Simulation summary

Q: What does r2SCAN meta-GGA give for the 10 O atoms (those within 4 Å of the defect) at interstitial H (charge -1; as H on metal; nearest metals Zn at 1.6 Å, Ga at 2.9 Å, Zn at 3.0 Å, Zn at 3.2 Å and Ga at 3.4 Å) in amorphous gallium zinc oxide with an atomic Ga:Zn ratio of 1:2 (remark: not checked against measurements; a learned potential made the glass; usually not the lowest form at this charge; without the cell's charged background, about 0.2 eV higher per unit of positive charge)?
A: The site-averaged initial-state O 1s CLBE shift relative to the same sites without the defect is -0.20 eV.